Calculated properties

orthorhombic ZnSiN₂ in Pna2₁, +3.6% shear strain between [001] and [100]
functional: HSE06+BSE
real part of the complex refractive index at 589 nm with excitonic effects: 2.302
experiment: ZnSiN2 (Pna21): refractive index 2.179 (film, at 676.4 nm, in the basal plane, TE min guided mode, assumed to be n_x)

AlGaN2 in Pmn21
functional: HSE06+BSE
real part of the complex refractive index at 589 nm with excitonic effects: 2.312

tetragonal AlBiO₃ in P4mm
functional: HSE06+BSE
real part of the complex refractive index at 589 nm with excitonic effects: 2.480

orthorhombic ordered Ge₀.₅Si₀.₅O₂ in Cmmm, -2% biaxial strain in the (001) plane
functional: HSE06+BSE
real part of the complex refractive index at 589 nm with excitonic effects: 1.917

Al₂ZnO₄ spinel in Fd3̄m
functional: HSE06+BSE
real part of the complex refractive index at 589 nm with excitonic effects: 1.834
experiment: refractive index 1.82 (gahnite, at 589 nm, natural mineral)

orthorhombic RbHS in Cmcm, at 3 GPa, started as Cmcm
functional: HSE06+BSE
real part of the complex refractive index at 589 nm with excitonic effects: 1.997

rhombohedral ordered Ga₀.₂₅Al₀.₇₅N in R3̄m, -3% biaxial strain in the (0001) plane
functional: HSE06+BSE
real part of the complex refractive index at 589 nm with excitonic effects: 2.313

orthorhombic InY₂SbO₇ in Ama2, on the lattice of Y2InBiO7
functional: HSE06+BSE
real part of the complex refractive index at 589 nm with excitonic effects: 2.051

rhombohedral MgCaTe₂ in R3̄m, -3.6% biaxial strain in the (0001) plane
functional: HSE06+BSE
real part of the complex refractive index at 589 nm with excitonic effects: 3.114

ilmenite-type ZnGeO3 in R-3
functional: HSE06+BSE
real part of the complex refractive index at 589 nm with excitonic effects: 2.014

4H-SiC, +1.5% shear strain between [0001] and [1-100]
functional: HSE06+BSE
real part of the complex refractive index at 589 nm with excitonic effects: 2.660
experiment: unstrained SiC (4H, P63mc): refractive index 2.7 (298 K)

SrAl2O4 in Ama2
functional: HSE06+BSE
real part of the complex refractive index at 589 nm with excitonic effects: 1.719
experiment: SrAl2O4 (P21): refractive index 1.649 (at 589 nm, least principal value)

rhombohedral TaLaPb₂O₆ in R3̄
functional: HSE06+BSE
real part of the complex refractive index at 589 nm with excitonic effects: 2.578

orthorhombic Hf₂PbBaO₆ in Imm2
functional: HSE06+BSE
real part of the complex refractive index at 589 nm with excitonic effects: 2.393

triclinic ordered CaHf₀.₅Zr₀.₅GeO₅ in P1̄
functional: HSE06+BSE
real part of the complex refractive index at 589 nm with excitonic effects: 1.993

rhombohedral InCa₂KBr₆ in R3
functional: HSE06+BSE
real part of the complex refractive index at 589 nm with excitonic effects: 2.091

tetragonal GeC in P4₂/mnm, on the lattice of SiC
functional: HSE06+BSE
real part of the complex refractive index at 589 nm with excitonic effects: 2.735

monoclinic AlB₃N₄ in Pm, -0.5% uniaxial strain along [001]
functional: HSE06+BSE
real part of the complex refractive index at 589 nm with excitonic effects: 2.334

orthorhombic SnCa₂O₄ in Pbam, -3% biaxial strain in the (001) plane
functional: HSE06+BSE
real part of the complex refractive index at 589 nm with excitonic effects: 2.039

monoclinic ZnHOF in Cm
functional: HSE06+BSE
real part of the complex refractive index at 589 nm with excitonic effects: 1.674

orthorhombic Zn₂CdBeS₄ in Amm2
functional: HSE06+BSE
real part of the complex refractive index at 589 nm with excitonic effects: 2.574

cubic ordered Ba₀.₂₅Sr₀.₇₅O in Pm3̄m
functional: HSE06+BSE
real part of the complex refractive index at 589 nm with excitonic effects: 2.020

CaAl2O4 in P21/m, +2.4% uniaxial strain along [100], other dimensions held
functional: HSE06+BSE
real part of the complex refractive index at 589 nm with excitonic effects: 1.850
experiment: unstrained CaAl2O4 (P21/c): refractive index 1.643 (at 589 nm, single value)

SrZnSi2N4 in I-4, on the lattice of CaZnSi2N4
functional: HSE06+BSE
real part of the complex refractive index at 589 nm with excitonic effects: 2.352